HSE06 predicts that O_i near the a-HfO2/a-InGaZn4O7 interface (0.3 Å into amorphous HfO2 from interface 2, bonded to 1 O at charge +2 and to 1 Hf + 1 In + 1 Zn at charge -2) (remark: one site in one model; a metastable level; includes a wider rearrangement of the stack; not converged with the cell's size; this method missed its lab check; includes rebonding) has an energy of the vertical -2 → -1 charge transition level measured from the valence band edge of amorphous InGaZn4O7 of 0.38 eV, an energy gained by relaxing the defect in charge state -1 from the geometry of charge state -2 of 1.39 eV and a configuration-coordinate difference ΔQ between the -1 and -2 charge states of 6.7 amu^½ Å.